Computed values

In2TeO6 (space group P321), Sn on In's site, site 3f at 0.71 0 0.5 by HSE06 => trap level E_t − E_v (0/+) 3.06 eV, trap depth E_c − E_t (0/+) 0.03 eV
CsHSO4 (space group P21/c), (010) surface, ending in half a plane of O over O, from the bulk band edges by r2SCAN => electron affinity 1.14 eV